DFT results

Task: estimate the DFT-LDA result for a (10-10)-oriented surface of wurtzite silicon carbide (10.6 Å film with H-terminated surfaces).
Answer: CBM depth below vacuum 2.55 eV

Q: What does GGA-PBE give for a (100)-oriented surface of CSi3 [#42] (film 10.2 angstroms in thickness)?
A: The CBM depth below vacuum is 4.42 eV.